ordered Ga$_{0.4}$Al$_{0.6}$P (100) in C2, #5, thickness t = 17.3 Å | HSE03 | CBM depth below vacuum 4.44 eV
MgCd$_{2}$S$_{2}$Te (11-20) in P3m1, #156, thickness t = 6.4 Å | HISS+SOC | CBM depth below vacuum 3.35 eV
Cs2In2As2O in C2/m, (010) surface, 10.8 Å film | MS-PBEl | CBM depth below vacuum 2.59 eV
YTeBr in Pmmn, #59, nanosheet, 1 layer thick | mBEEF | CBM depth below vacuum 4.03 eV
Hg$_{2}$Zn$_{2}$S$_{3}$Te (11-20) in P3m1, #156, thickness t = 6.1 Å | DFT (PBEsol) | CBM depth below vacuum 4.10 eV
RaS2 in C2/c, (010) surface, 9.6 Å film | HSE12s | CBM depth below vacuum 2.13 eV
Zr2S3Se in C2/m, sheet, 1 layer | DFT (LDA) | CBM depth below vacuum 5.52 eV
Rb$_{2}$GeClBr$_{3}$ (100) in Immm, #71, thickness t = 12.9 Å | DFT (PBEsol) | CBM depth below vacuum 3.19 eV
Hf2TiSiC4 in P3m1, (11-20) surface, 8.5 Å film | optB88-vdW | CBM depth below vacuum 2.77 eV
Ba2CdB2O6, (100) film, about 8 Å thick | DFT (r2SCAN) | CBM depth below vacuum 1.06 eV
CaAg2GeF8 in Cmmm, (010) surface, 3.8 Å film | HISS | CBM depth below vacuum 3.21 eV
AsP$_{3}$ in Pm, #6, nanosheet, 1 layer thick | DFT (LDA) (remark: doubtful) | CBM depth below vacuum 4.04 eV
BaCrO$_{4}$ (100) in Cmcm, #63, thickness t = 7.7 Å | r²SCAN+rVV10 | CBM depth below vacuum 4.26 eV
Ca2W2N5 in C2/m, (110) surface, 14.0 Å film | r²SCAN+SOC | CBM depth below vacuum 1.66 eV
Pb$_{6}$Se$_{5}$Te (010) in C2/m, #12, thickness t = 13.1 Å | DFT (PBEsol) | CBM depth below vacuum 3.89 eV
HfO$_{2}$ (100) in Pmn2$_{1}$, #31, thickness t = 6.8 Å | DFT (r2SCAN) | CBM depth below vacuum 1.86 eV; vs experimental value: HfO2 (phase not stated): electron affinity 2.7 eV
Sr$_{3}$SiO (100) in Pnma, #62, thickness t = 10.6 Å | DFT (r2SCAN) | CBM depth below vacuum 1.61 eV
Ca$_{2}$RuH$_{6}$ (111) in Fm-3m, #225, thickness t = 4.1 Å | DFT (LDA) | CBM depth below vacuum 1.32 eV
BaCo$_{2}$F$_{6}$ (11-20) in P-31m, #162, thickness t = 5.3 Å | HISS | CBM depth below vacuum 1.92 eV
Cu$_{2}$CrS$_{4}$, neutral Cr vacancy ($\mathrm{V_{Cr}}$) in a sheet, 28 atoms per supercell | DFT (r2SCAN) | CBM depth below vacuum 5.58 eV
NaAcPo$_{2}$ (11-20) in R-3m, #166, thickness t = 4.8 Å | DFT (r2SCAN) | CBM depth below vacuum 2.62 eV
Tl$_{2}$ZnSiTe$_{4}$ (100) in I-42m, #121, thickness t = 12.5 Å | hybrid DFT (HSE06) | CBM depth below vacuum 4.61 eV
ordered MgSe$_{0.5}$Te$_{0.5}$ (110) in P4/mmm, #123, thickness t = 8.6 Å | DFT (PBEsol) | CBM depth below vacuum 4.11 eV
RbClF (100) in I4/mmm, #139, thickness t = 7.9 Å | DFT (r2SCAN) | CBM depth below vacuum 3.01 eV